First-principles data

- ordered ZnSe0.25Te0.75 (space group P-43m), As_{Se}, 1 of 4 replaced: DFT (r2SCAN) (remark: doubtful) substitutional energy 1.70 eV
- Ti-Mn-Pt-Al compound TiMnPtAl (space group F-43m), Sc_{Ti}, 1 of 8 replaced: DFT-PBEsol substitutional energy 0.60 eV
- SnTiO3 (space group P-1), V substituting for Ti, 1 in 6: hybrid DFT (HSE06) (remark: doubtful: it includes the strain energy of another functional's geometry) substitutional energy 1.90 eV
- SrNi2Ge (strontium nickel germanide) (space group P63/mmc), Pd_{Ni}, 1 of 16 replaced: TM (remark: doubtful: it includes the strain energy of another functional's geometry) substitutional energy -0.32 eV
- HfCrN (space group P4/nmm), Mn substituting for Cr, 1 in 8: DFT-PBEsol substitutional energy -0.05 eV
- Al3P2As (space group Cmc21), Cd_{Al} (site 2 of 3), 1 of 36 replaced: DFT-PBEsol (remark: doubtful) substitutional energy 1.73 eV
- Pd5CdP (palladium cadmium phosphide) (space group P4/mmm), As_{P}, 1 of 4 replaced: SevenNet-0 (machine-learned potential) substitutional energy 0.50 eV
- Pb4Sn2S5Se (space group Pm), As_{S} (site 1 of 5), 1 of 20 replaced: r2SCAN+rVV10 (remark: doubtful: it includes the strain energy of another functional's geometry) substitutional energy 1.45 eV
- Ta2Al (space group I41/amd), W substituting for Ta (next to 6 Al and 6 Ta), 1 in 16: PET-MAD-S 1.6 (machine-learned potential) substitutional energy 0.33 eV
- Ca2FeN2 (calcium iron nitride) (space group C2/m), P_{N} (next to 2 Fe), 1 of 12 replaced: r2SCAN+rVV10 (remark: not the ground state; doubtful: it includes the strain energy of another functional's geometry) substitutional energy 0.76 eV
- ScCoIn5 (space group P4/mmm), Cu substituting for Co, 1 in 4: hybrid DFT (HSE06) (remark: doubtful) substitutional energy -0.20 eV
- 1T-hafnium ditelluride, Zn_{Hf}, 1 of 9 replaced: rVV10 substitutional energy 2.60 eV
- Na2TlPO4 (space group I-42m), F_{O}, 1 of 16 replaced: DFT-PBEsol substitutional energy 1.59 eV
- CdGaSbSe (space group R3m), Te_{Sb}, 1 of 13 replaced: DFT-PBEsol (remark: doubtful) substitutional energy -0.01 eV
- Cr-Ir compound CrIr3 (space group Pm-3m), Ti_{Cr}, 1 of 8 replaced: DFT-PBEsol substitutional energy -1.82 eV
- MgCdZn2O4 (magnesium cadmium zinc oxide) (space group Cmmm), F_{O} (next to 2 Cd, 2 Mg and 2 Zn), 1 of 16 replaced: SevenNet-l3i5 (machine-learned potential) substitutional energy -0.42 eV